Crystal & Symmetry & Case & experimental value & Functional & Remark & Result \\
\hline
Zr3O & P321 & - & - & DFT (PBEsol) & - & formation enthalpy -1.39 eV atom⁻¹ \\
MgAl2Sb2Te & Imm2 & - & - & r²SCAN+rVV10 & - & rigidity modulus 23 GPa; Young's modulus E 60 GPa \\
Ga5IrSi3O15 & P21/m & carriers: both & - & HSE06 hybrid DFT & - & smallest vertical energy difference, up to 5 eV, between the electron band and the next band near the conduction band edge in HSE06 0.84 eV; minimum effective mass of holes over all directions at the HSE06 level 1.76 mₑ; assured hole density-of-states effective mass (HSE06) 6.27 mₑ; valence-band N_v*K* at the HSE06 level 2.1; assured hole Fermi surface complexity factor (HSE06) 1.6; smallest HSE06 direct gap between the top two valence bands near the band edge 0.47 eV \\
ordered Ga0.25Al0.75Te(01-17) surface & P3m1 & - & - & r²SCAN+rVV10 & may be polar & surface formation energy 0.44 J/m^2 \\
Cs2AgVTeS3 & Cc & - & - & r²SCAN+rVV10 & - & magnetic moment per atom 0.00 Bohr magnetons per atom \\
WSb2O6 & P21/c & - & WSb2O6 (tungstibite, P21212): density 6.9 g/cm³ (single crystal) & r2SCAN meta-GGA & - & theoretical density 6.88 g/cm³; energy above the convex hull of competing phases 12 meV/atom; crystal binding energy relative to isolated atoms 5.16 eV atom⁻¹ \\
Li2Sm2Ge3 & Cmcm & - & - & r2SCAN meta-GGA & - & formation enthalpy -0.79 eV atom⁻¹ \\
CaSc2O & P4/nmm & (001) surface & - & r2SCAN meta-GGA & - & work function φ 2.79 eV \\